DFT results

According to r2SCAN meta-GGA, an added chlorine atom in amorphous TiSi (average over simulation cells) (remark: not checked against measurements; one hop may have a higher saddle; a saddle's energy may be too low, if the glass itself settled; an unconverged hop may be higher; a learned potential made the glass) has a quantum zero-point correction to the permeation activation energy from molecular Cl2 gas of 0.02 eV.